According to rev-vdW-DF2, the dissociation of adsorbed CH2CHCC into adsorbed CHCHCC and H on Mo(321) has a C-H distance in the transition state (breaking bond) of 1.63 Å, a magnitude of the transition state's imaginary frequency (rigid slab) of 1045 cm-1, a net Bader charge on the adsorbate in the transition state of -1.99 e and a zero-point correction to the forward barrier of -0.15 eV.
At the rev-vdW-DF2 level, the reaction CH* → C* + H* on Al-terminated γ-TiAl(110) shows a C-H distance in the transition state (breaking bond) of 1.67 Å, a magnitude of the transition state's imaginary frequency (rigid slab) of 1091 cm-1, a net Bader charge on the adsorbate in the transition state of -2.43 e and a zero-point correction to the forward barrier of -0.14 eV.
According to rev-vdW-DF2, the reaction Ru(EtCp)* → Ru(cyclo[C(CH2CH2)CHCHCHCH])* + H* on Ru(10-11) has a C-H distance in the transition state (breaking bond) of 1.54 Å, a magnitude of the transition state's imaginary frequency (rigid slab) of 908 cm-1, a net Bader charge on the adsorbate in the transition state of -0.07 e and a zero-point correction to the forward barrier of -0.14 eV.
According to rev-vdW-DF2, the reaction CH3N(CH2)CH3* → CH3N(CH)CH3* + H* on Al/Rh-terminated RhAl(110) has a C-H distance in the transition state (breaking bond) of 1.67 Å, a magnitude of the transition state's imaginary frequency (rigid slab) of 775 cm-1, a net Bader charge on the adsorbate in the transition state of -0.51 e and a zero-point correction to the forward barrier of -0.16 eV.
At the rev-vdW-DF2 level, the dissociation of adsorbed Cp into adsorbed cyclo[CCHCHCHCH] and an adsorbed H atom on the Al-terminated Al3Ta(110) surface shows a C-H distance in the transition state (breaking bond) of 1.59 Å, a magnitude of the transition state's imaginary frequency (rigid slab) of 871 cm-1, a net Bader charge on the adsorbate in the transition state of -1.88 e and a zero-point correction to the forward barrier of -0.20 eV.
At the rev-vdW-DF2 level, the reaction cyclo[CH2CH2CH2CH2CH]* → cyclo[CH2CH2CH2CHCH]* + H* on Si-terminated hexagonal MoSi2(10-11) shows a C-H distance in the transition state (breaking bond) of 1.68 Å, a magnitude of the transition state's imaginary frequency (rigid slab) of 714 cm-1, a net Bader charge on the adsorbate in the transition state of -0.97 e and a zero-point correction to the forward barrier of -0.19 eV.
According to rev-vdW-DF2, the reaction CH2C(O)CHCHCHCH* + O* → CHCHCHCHC(CH)O* + OH* on Ir(211) (remark: a much lower path may exist) has a C-H distance in the transition state (breaking bond) of 1.34 Å, a H-O distance in the transition state (forming bond) of 1.38 Å, a magnitude of the transition state's imaginary frequency (rigid slab) of 1428 cm-1, a net Bader charge on the adsorbate in the transition state of -1.29 e and a zero-point correction to the forward barrier of -0.16 eV.
According to rev-vdW-DF2, the reaction CH3CH(CH2)OH* → CH3CH(CH)OH* + H* on Co(0001) has a C-H distance in the transition state (breaking bond) of 1.61 Å, a magnitude of the transition state's imaginary frequency (rigid slab) of 863 cm-1, a net Bader charge on the adsorbate in the transition state of -0.46 e and a zero-point correction to the forward barrier of -0.15 eV.
At the rev-vdW-DF2 level, the reaction CH3C(CH)CH3* → CH3C(CH)CH2* + H* on Cu(111) shows a C-H distance in the transition state (breaking bond) of 1.72 Å, a magnitude of the transition state's imaginary frequency (rigid slab) of 930 cm-1, a net Bader charge on the adsorbate in the transition state of -0.53 e and a zero-point correction to the forward barrier of -0.18 eV.
At the rev-vdW-DF2 level, the reaction CH2N* → HCN* + H* on Ni/Si-terminated NiSi(111) shows a C-H distance in the transition state (breaking bond) of 1.37 Å, a magnitude of the transition state's imaginary frequency (rigid slab) of 692 cm-1, a net Bader charge on the adsorbate in the transition state of -1.63 e and a zero-point correction to the forward barrier of -0.18 eV.
According to rev-vdW-DF2, CH3CH(CH3)NCH* → CH3CH(CH2)NCH* + H* on Al/Co-terminated CoAl(110) has a C-H distance in the transition state (breaking bond) of 1.54 Å, a magnitude of the transition state's imaginary frequency (rigid slab) of 1004 cm-1, a net Bader charge on the adsorbate in the transition state of -1.18 e and a zero-point correction to the forward barrier of -0.17 eV.
At the rev-vdW-DF2 level, the reaction CH3CHCH2* → CH3CCH2* + H* on Al-terminated RuAl(100) shows a C-H distance in the transition state (breaking bond) of 1.46 Å, a magnitude of the transition state's imaginary frequency (rigid slab) of 568 cm-1, a net Bader charge on the adsorbate in the transition state of -1.47 e and a zero-point correction to the forward barrier of -0.15 eV.
At the rev-vdW-DF2 level, CH2C(ads) → CHC(ads) + H(ads) on Al-terminated θ-phase CuAl2(001) shows a C-H distance in the transition state (breaking bond) of 1.79 Å, a magnitude of the transition state's imaginary frequency (rigid slab) of 662 cm-1, a net Bader charge on the adsorbate in the transition state of -2.51 e and a zero-point correction to the forward barrier of -0.19 eV.
According to rev-vdW-DF2, the reaction CH2CHOH* → CH2COH* + H* on Rh(111) has a C-H distance in the transition state (breaking bond) of 1.48 Å, a magnitude of the transition state's imaginary frequency (rigid slab) of 706 cm-1, a net Bader charge on the adsorbate in the transition state of -0.05 e and a zero-point correction to the forward barrier of -0.15 eV.
At the rev-vdW-DF2 level, C5H5* → cyclo[CCHCHCHCH]* + H* on Hf/N-terminated HfN(100) shows a C-H distance in the transition state (breaking bond) of 1.68 Å, a magnitude of the transition state's imaginary frequency (rigid slab) of 988 cm-1, a net Bader charge on the adsorbate in the transition state of -1.32 e and a zero-point correction to the forward barrier of -0.16 eV.
At the rev-vdW-DF2 level, splitting of chemisorbed CH2CH into adsorbed C2H2 and a hydrogen adatom on Si-terminated TaSi2(10-12) shows a C-H distance in the transition state (breaking bond) of 1.47 Å, a magnitude of the transition state's imaginary frequency (rigid slab) of 696 cm-1, a net Bader charge on the adsorbate in the transition state of -1.70 e and a zero-point correction to the forward barrier of -0.13 eV.
According to rev-vdW-DF2, the reaction CHNH2* → CNH2* + H* on Al/Sc-terminated Al3Sc(111) has a C-H distance in the transition state (breaking bond) of 1.61 Å, a magnitude of the transition state's imaginary frequency (rigid slab) of 685 cm-1, a net Bader charge on the adsorbate in the transition state of -1.36 e and a zero-point correction to the forward barrier of -0.17 eV.
At the rev-vdW-DF2 level, the step c-[CCCH2CHCHCHCHCH](ad) → c-[CCCHCHCHCHCHCH](ad) + H(ad) on the Si-terminated (011) facet of IrSi (b < a < c) (remark: the barrier may be far too high, as the path may not begin at the reactant's lowest pose) shows a C-H distance in the transition state (breaking bond) of 1.61 Å, a magnitude of the transition state's imaginary frequency (rigid slab) of 744 cm-1, a net Bader charge on the adsorbate in the transition state of -1.32 e and a zero-point correction to the forward barrier of -0.19 eV.
According to rev-vdW-DF2, CH3OH* → CH2OH* + H* on Al/Ni-terminated NiAl(110) has a C-H distance in the transition state (breaking bond) of 1.50 Å, a magnitude of the transition state's imaginary frequency (rigid slab) of 1033 cm-1, a net Bader charge on the adsorbate in the transition state of -0.41 e and a zero-point correction to the forward barrier of -0.16 eV.
According to rev-vdW-DF2, CH3CH(CH3)NC(CH3)NC(CH3)CH3* → CH3CH(CH3)NC(CH3)NC(CH2)CH3* + H* on Co/Si-terminated CoSi(100) has a C-H distance in the transition state (breaking bond) of 1.54 Å, a magnitude of the transition state's imaginary frequency (rigid slab) of 841 cm-1, a net Bader charge on the adsorbate in the transition state of -0.86 e and a zero-point correction to the forward barrier of -0.11 eV.
According to rev-vdW-DF2, splitting of chemisorbed C2H5 into adsorbed C2H4 and a hydrogen adatom on Si-terminated C54-type TiSi2(111) has a C-H distance in the transition state (breaking bond) of 1.83 Å, a magnitude of the transition state's imaginary frequency (rigid slab) of 366 cm-1, a net Bader charge on the adsorbate in the transition state of -1.31 e and a zero-point correction to the forward barrier of -0.15 eV.
At the rev-vdW-DF2 level, CH2CCHCH(ads) → CH2CCHC(ads) + H(ads) on Si-terminated PtSi(011) (axes b < a < c) shows a C-H distance in the transition state (breaking bond) of 1.74 Å, a magnitude of the transition state's imaginary frequency (rigid slab) of 740 cm-1, a net Bader charge on the adsorbate in the transition state of -1.30 e and a zero-point correction to the forward barrier of -0.16 eV.
At the rev-vdW-DF2 level, the dissociation step HCp(ad) → Cp(ad) + H(ad) on the Al/Ir termination of IrAl(110) shows a C-H distance in the transition state (breaking bond) of 1.58 Å, a magnitude of the transition state's imaginary frequency (rigid slab) of 1267 cm-1, a net Bader charge on the adsorbate in the transition state of -0.67 e and a zero-point correction to the forward barrier of -0.18 eV.
According to rev-vdW-DF2, HCO* → CO* + H* on the Si-terminated tetragonal WSi2(112) surface has a C-H distance in the transition state (breaking bond) of 1.46 Å, a magnitude of the transition state's imaginary frequency (rigid slab) of 563 cm-1, a net Bader charge on the adsorbate in the transition state of -0.73 e and a zero-point correction to the forward barrier of -0.18 eV.
At the rev-vdW-DF2 level, cyclo[CH(CH2CH3)CH2CH2CH2CH2](ads) → cyclo[C(CH2CH3)CH2CH2CH2CH2](ads) + H(ads) on the Ni-terminated (100) surface of δ-Ni2Si, indexed with b < a < c shows a C-H distance in the transition state (breaking bond) of 1.68 Å, a magnitude of the transition state's imaginary frequency (rigid slab) of 877 cm-1, a net Bader charge on the adsorbate in the transition state of -0.12 e and a zero-point correction to the forward barrier of -0.14 eV.
According to rev-vdW-DF2, the surface reaction CH2C* + O* ⟶ CHC* + OH* on the Ni(111) slab has a C-H distance in the transition state (breaking bond) of 1.51 Å, a H-O distance in the transition state (forming bond) of 1.18 Å, a magnitude of the transition state's imaginary frequency (rigid slab) of 1392 cm-1, a net Bader charge on the adsorbate in the transition state of -1.14 e and a zero-point correction to the forward barrier of -0.19 eV.
According to rev-vdW-DF2, splitting of chemisorbed HCN into adsorbed CN and a hydrogen adatom on Si-terminated Mo3Si(110) has a C-H distance in the transition state (breaking bond) of 1.40 Å, a magnitude of the transition state's imaginary frequency (rigid slab) of 311 cm-1, a net Bader charge on the adsorbate in the transition state of -1.17 e and a zero-point correction to the forward barrier of -0.14 eV.